crystal; space group; case; measured; theory; result
wurtzite MgSe; #186; uniaxial strain ∥ [1-100]: +0.75%; "unstrained MgSe (hexagonal, P63mc): a = 4.145, c = 6.723 Å; unstrained MgSe (phase not stated): density 4.21 g/cm³"; DFT (r2SCAN); "cell parameter a 4.236 Å; c-axis lattice parameter 6.792 Å; calculated density 3.267 g/cc; average nearest-neighbor distance 2.572 Å; shortest center-to-vertex distance in the Mg coordination polyhedron 2.572 Å; largest Mg–ligand distance in the first coordination shell 2.578 Å"
KRb3Sr4Bi4; #107; -; -; hybrid DFT (HSE06); "cell parameter a 8.104 Å; c-axis lattice parameter 17.46 Å; calculated density 4.292 g/cc; average nearest-neighbor distance 3.480 Å; mean separation ⟨d⟩ between bismuth and its 5 closest neighbors 3.443 Å"
CaScLi2Ga2; #164; +4.5% (0001) biaxial strain; -; DFT (r2SCAN); "cell parameter a 4.735 Å; c-axis lattice parameter 6.847 Å; calculated density 2.977 g/cc; average nearest-neighbor distance 2.893 Å; shortest center-to-vertex distance in the Li coordination polyhedron 2.737 Å; largest Li–ligand distance in the first coordination shell 3.372 Å"
1T-VS2; #164; uniaxial strain ∥ [11-20]: -1.2%; unstrained VS2 (octahedral, P-3m1): a = 3.29, c = 5.66 Å (metal-rich sample); r²SCAN+D3(BJ); "cell parameter a 3.239 Å; c-axis lattice parameter 5.727 Å; calculated density 3.696 g/cc; average nearest-neighbor distance 2.345 Å; shortest center-to-vertex distance in the V coordination polyhedron 2.345 Å; largest V–ligand distance in the first coordination shell 2.355 Å"
tetragonal YNbO4; #88; -; a = 5.16, c = 10.91 Å (scheelite), density 5.7 g/cm³ (fergusonite, tetragonal, natural mineral); DFT (r2SCAN); "cell parameter a 5.199 Å; c-axis lattice parameter 10.98 Å; calculated density 5.502 g/cc; average nearest-neighbor distance 1.952 Å; mean separation ⟨d⟩ between yttrium and its 8 closest neighbors 2.357 Å"
CaLa2InN; P4/mmm; -; -; DFT (r2SCAN); "cell parameter a 5.132 Å; c-axis lattice parameter 4.963 Å; calculated density 5.674 g/cc; average nearest-neighbor distance 2.733 Å; mean separation ⟨d⟩ between calcium and its 2 closest neighbors 2.482 Å"
Ba3Mg2Zn; P4/mmm; -; -; DFT (r2SCAN); "cell parameter a 4.253 Å; c-axis lattice parameter 12.96 Å; calculated density 3.724 g/cc; average nearest-neighbor distance 3.665 Å"
Ag3AlGa2O6; #12; uniaxial strain ∥ [001]: +2%; -; DFT (r2SCAN); "cell parameter a 5.103 Å; lattice parameter b 8.839 Å; c-axis lattice parameter 6.541 Å; calculated density 6.938 g/cc; average nearest-neighbor distance 1.985 Å; shortest center-to-vertex distance in the O coordination polyhedron 1.922 Å"